First-principles data

Task: estimate the r2SCAN+rVV10 result for As substituting for Bi in Mg3Rh3Bi [R-3m] (1 in 4) (remark: doubtful: it includes the strain energy of another functional's geometry).
Answer: ΔE_sub -0.78 eV

Q: What does DFT (PBEsol) give for a substitutional aluminum impurity at the gallium site in orthorhombic GaGd₃O [#21] (1 out of 6)?
A: The unit-cell parameter a is 6.648 Å, the b is 6.652 Å, the lattice parameter c is 4.701 Å, the average bond length at the dopant site (12 nearest neighbors) is 3.330 Å and the per-atom volume change ΔV/V0 is 0.312 %.

Task: estimate the rVV10 result for a sheet of rhombohedral zirconium disulphide (ZrS₂) [#166] (4L).
Answer: E_vac − E_CBM 5.62 eV

Q: What does r2SCAN+SOC give for a neutral missing silicon atom (site 2 of 2) in tetragonal NpSi₃ [#123] (32-atom host supercell) (remark: doubtful)?
A: The net spin magnetization integrated over the cell is 1.158 μ_B.

Q: What does r2SCAN meta-GGA give for Ge substituting for Si in Ir3NiSi2 [P-4m2] (1 in 8)?
A: The ΔE_sub is 1.35 eV.

Q: What does PET-OMAD-S (machine-learned potential) give for rhombohedral Ba₃MoO₉W [#161]?
A: The average volume per atom is 14.5 A^3/atom.

Task: estimate the HSE06 hybrid DFT result for Ga2AlBAs4 [R3m].
Answer: unit-cell parameter a 3.865 Å, lattice parameter c 38.18 Å, mass density 4.811 g/cm3, average nearest-neighbour interatomic distance 2.309 Å and minimum interatomic distance 2.065 Å

Q: What does r2SCAN meta-GGA give for a (010)-oriented surface of orthorhombic AlNb₅ [#65] (t_film = 20.4 Å)?
A: The density of electronic states g(E) within roughly 0.2 eV on either side of the Fermi level is 0.953 states/eV per atom.

Task: estimate the r2SCAN+rVV10 result for a sheet of Ni5GaSe2 [I4/mmm] (1 layer).
Answer: energy of cleavage 0.45 J m-2

Task: estimate the r2SCAN meta-GGA result for a (100) film of Mo₂Ta₃W (roughly 9 angstroms thick, using the ordered phase's crystallographic axes).
Answer: work function φ 4.78 eV

Task: estimate the HSE06 hybrid DFT result for a (110)-oriented surface of tetragonal Pd₄Pt₅Rh [#123] (t_film = 7.8 Å).
Answer: density of electronic states g(E) within roughly 0.2 eV on either side of the Fermi level 1.022 states/eV per atom

Task: estimate the DFT (PBEsol) result for a (100)-oriented surface of monoclinic Co₂La₂Mg₃ [#12] (t_film = 14.9 Å).
Answer: work function φ 2.90 eV

Task: estimate the PBEsol+DMFT result for a (010)-oriented surface of monoclinic CoMnS₃ [#11] (t_film = 9.8 Å).
Answer: largest long-lived d-shell local moment in the paramagnetic state 2.086 μ_B and largest instantaneous d-shell moment m_inst 2.654 μ_B

Q: What does DD-PBE0 give for a substitutional calcium impurity at the titanium site in ramsdellite titanium(IV) oxide (12.5% Ca-doped)?
A: The calculated E_gap (HOMO-LUMO) is 2.110 eV, the net spin magnetization integrated over the cell is 2 μ_B and the largest local magnetic moment (spin contribution) is 0.732 μ_B.

Q: What does PBEsol+DMFT give for a substitutional carbon impurity at the phosphorus site in tetragonal Co₂LaPSi [#107] (1 out of 5)?
A: The largest long-lived d-shell local moment in the paramagnetic state is 0.325 μ_B and the largest instantaneous d-shell moment m_inst is 1.415 μ_B.

Q: What does r2SCAN+SOC give for Ir substituting for Ga in chalcopyrite CuGaSe2 [I-42d] (1 in 8)?
A: The calculated largest gap near EF is 0.324 eV and the calculated E_gap (HOMO-LUMO) is 0.000 eV.
Measurements on undoped CuGaSe2 (chalcopyrite, I-42d) find a band gap of 1.7 eV (direct).